Computed values

Compound  Case  Theory  Remark  Result
hydroxylated α-Al2O3 substrate, (0001) face, bridging OH site density 15.3 nm⁻²  reaction O-H* + (O)2MoCl3* → (O)3MoCl2* + HCl (later ligand exchange; following O-H* + MoCl5 → O-MoCl4* + HCl and then O-H* + O-MoCl4* → (O)2MoCl3* + HCl; the grafted Mo is bonded to two O and one OH of the surface), 1.37 nm² simulation cell  r2SCAN+rVV10  -  zero-point correction to the activation barrier (from an intermediate) -0.17 eV
bimolecular gas-phase exchange NbF5 + Al(CH3)3 → Nb(CH3)F4 + Al(CH3)2F  -  PW6B95-D3(BJ)//ωB97X-D3(BJ)  not checked against measurements  enthalpy of reaction at 298 K -45.7 kJ/mol
amorphous phase of In-Ga-Zn-O with 1:3:2 cation stoichiometry  Ga atom (neighbours O at 1.84, 1.90, 1.99, 2.05 and 2.32 Å; H at 1.95 Å; nearest metal Zn at 2.74 Å; 1.95 Å from the defect) at interstitial H (charge 0; as H on metal; nearest metals Zn at 1.8 Å, Ga at 1.9 Å, Ga at 2.8 Å, Ga at 2.8 Å and Zn at 3.1 Å)  HSE06 on r2SCAN geometries  a learned potential made the glass; this form is never the stable one in HSE06  s-projected atomic spin population (PAW sphere) -0.012 electrons; p-orbital spin population in the atom's PAW sphere 0.002 electrons; d-orbital spin population in the atom's PAW sphere 0.020 electrons
(Ca, Ta)-codoped w-GaN with Ca on 8.33% and Ta on 4.17% of cation sites  stress-free, Ga42Ca4Ta2N48 SQS supercell, one configuration  HSE06 on r2SCAN+rVV10 geometries  this method missed its lab check  theoretical band gap (counting any defect levels) 2.81 eV